* non-crystalline HfO2 with 6.7 surface OH groups per square nanometer, reaction C4H11O3Si* + H* → C4H10 + H2O3Si* at a full inhibitor layer of butyltrihydroxysilane (bound by Si(nBu)(OH)3 + OH* → SiC4H11O3* + H2O; 4.2 per nm²), 1.19 nm² cell: transition-state theory on HSE06-D3(BJ)//r2SCAN+rVV10 (remark: r2SCAN+rVV10 missed its lab check on layers' densities and losses; a higher saddle may lie on the way; one patch of a glass that a learned potential made; other bonds change too; the loss may only thin the layer; with estimated vibrations) base-10 logarithm of the per-site net rate in s⁻¹ at 150 °C, assuming no competing reactions -22.6, base-10 logarithm of the per-site net rate in s⁻¹ at 250 °C, assuming no competing reactions -15.7, base-10 logarithm of the per-site net rate in s⁻¹ at 350 °C, assuming no competing reactions -11.1, base-10 logarithm of the per-site net rate in s⁻¹ at 450 °C, assuming no competing reactions -7.7
* bare Cu(111), reaction Ru(tmm)(CO)3 → Ru(tmm)(CO)2* + CO* (Ru(tmm)(CO)3 = tricarbonyl(trimethylenemethane)ruthenium) at a full inhibitor layer of trichloro(propyl)silane (bound by Si(nPr)Cl3 → SiC3H7Cl2* + Cl*; 2.0 per nm²), less one molecule per cell,, 1.48 nm² cell, gas at 10 Pa: transition-state theory on r2SCAN+rVV10 (remark: not checked against measurements; a higher saddle may lie on the way; the inhibitors move aside, over an unknown barrier; the product can fall back, so it assumes a further step that takes 1 s; with estimated vibrations) base-10 logarithm of the per-site net rate in s⁻¹ at 150 °C, assuming no competing reactions 2.8
* pristine Ru(0001), reaction CoCp(CO)2 → Co(C5H5)(CO)* + CO* (CoCp(CO)2 = dicarbonyl(cyclopentadienyl)cobalt) at a full inhibitor layer of acetic acid (bound by AcOH → C2H3O2* + ½ H2; 7.6 per nm²), 1.57 nm² cell, gas at 10 Pa: transition-state theory on optB88-vdW//r2SCAN+rVV10 (remark: not checked against measurements; from a constrained structure, not a true saddle; its electronic state is in doubt; the final products' energy is unknown; the inhibitors move aside, over an unknown barrier; with estimated vibrations) base-10 logarithm of the per-site net rate in s⁻¹ at 150 °C, assuming no competing reactions -75.0, base-10 logarithm of the per-site net rate in s⁻¹ at 250 °C, assuming no competing reactions -60.9, base-10 logarithm of the per-site net rate in s⁻¹ at 350 °C, assuming no competing reactions -51.4
* bare TiN(100) surface, reaction MoO2Cl2 → MoO2Cl2* (between the inhibitors) at a full inhibitor layer of butylsilane (bound by SiH3(nBu) → SiC4H11* + ½ H2; 5.6 per nm²), 1.78 nm² cell, gas at 10 Pa: transition-state theory on optB88-vdW//r2SCAN+rVV10 (remark: not checked against measurements; from a constrained structure, not a true saddle; the reference layer relaxed to a lower form; the top may be a constrained point on the way into the layer; with estimated vibrations) base-10 logarithm of the per-site net rate in s⁻¹ at 250 °C, assuming no competing reactions -28.0, base-10 logarithm of the per-site net rate in s⁻¹ at 400 °C, assuming no competing reactions -21.8, base-10 logarithm of the per-site net rate in s⁻¹ at 550 °C, assuming no competing reactions -17.9
* pristine W(110), reaction HfCp2Cl2 → Hf(C5H5)2Cl* + Cl* (HfCp2Cl2 = dichlorobis(cyclopentadienyl)hafnium) at a full inhibitor layer of aniline (bound by aniline → C6H6N* + ½ H2; 2.7 per nm²), 1.48 nm² cell, gas at 10 Pa: transition-state theory on r2SCAN+rVV10 (remark: not checked against measurements; from a constrained structure, not a true saddle; the product can fall back, so it assumes a further step that takes 1 s; the top may be a constrained point on the way into the layer; with estimated vibrations) base-10 logarithm of the per-site net rate in s⁻¹ at 150 °C, assuming no competing reactions -3.3, base-10 logarithm of the per-site net rate in s⁻¹ at 250 °C, assuming no competing reactions -5.5, base-10 logarithm of the per-site net rate in s⁻¹ at 350 °C, assuming no competing reactions -7.0
* (101)-oriented α-cristobalite SiO2 capped with 4.9 Cl atoms per nm² of surface, reaction Cl* + RuO4 → RuO4Cl* (bound by one of its O in the place of that Cl), 1.63 nm² cell, gas at 10 Pa: transition-state theory on optB88-vdW//r2SCAN+rVV10 (remark: r2SCAN+rVV10 missed its lab check on sticking probabilities; the product can fall back, so it assumes a further step that takes 1 s) base-10 logarithm of the per-site net rate in s⁻¹ at 150 °C, assuming no competing reactions -15.0, base-10 logarithm of the per-site net rate in s⁻¹ at 250 °C, assuming no competing reactions -14.5, base-10 logarithm of the per-site net rate in s⁻¹ at 350 °C, assuming no competing reactions -14.1, base-10 logarithm of the per-site net rate in s⁻¹ at 450 °C, assuming no competing reactions -13.8